Cu<sub>3</sub>Se<sub>2</sub>Cl<sub>2</sub> (I2<sub>1</sub>3) / DFT (r2SCAN) / DOS within ~0.4 eV of E<sub>F</sub>: 0.848 states/eV per atom
Cu<sub>2</sub>Ni<sub>2</sub>Co (P-3m1), point defect Mn<sub>Co</sub>, 1/7 substitution / DFT (r2SCAN) / lattice constant a: 2.487 Å / length of lattice vector c: 10.27 Å / average distance from the dopant site to its 12 nearest neighbors: 2.507 Å / per-atom volume change ΔV/V<sub>0</sub>: 0.795 %
PdLiRbF<sub>6</sub>(11-20) surface (P312), 7.9 Å thick film / hybrid DFT (HSE06) / ionization potential: 8.04 eV
Ti<sub>3</sub>Sc<sub>5</sub>As<sub>8</sub> (Cm) / BEEF-vdW / calculated E<sub>g</sub>: 0.00 eV